1. Ba3Au2Zn2P4 (P-3m1), at 4 GPa: DFT (r2SCAN) atomic volume 23.0 Å3/atom
2. InV₂ (Cmcm, No. 63): DFT (LDA) minimum optical phonon frequency ω_min at the Γ point (imaginary modes negative) 76.78 cm⁻¹
3. Al₂CrTa₃C₂ (P3m1, No. 156), +1% (0001) biaxial strain: HISS calculated energy gap 0.00 eV
4. PbPtO3 (Cmcm): GW (G₀W₀@r²SCAN) calculated energy gap 1.22 eV
5. InCr₂NbB₄ (Pmmm, No. 47), lattice fixed to that of VCr₂InB₄: DFT (PBEsol) density of states N(E) averaged over approximately EF ± 0.2 eV 0.448 states/eV per atom
6. Mo₄La₂O₁₅ (P2₁/c, No. 14): DFT (r2SCAN) d_min(Mo–first shell) 1.711 angstrom, longest Mo–neighbour distance in the first coordination sphere 1.821 angstrom
7. Sn₃SeTe₂ (C2/c, No. 15), -0.8% (001) biaxial strain: DFT (r2SCAN) atomic volume 30.4 Å3/atom
8. LiHg₉ (Pmmm, No. 47), lattice fixed to that of Ag₉Li: DFT (PBEsol) bulk modulus B 225 GPa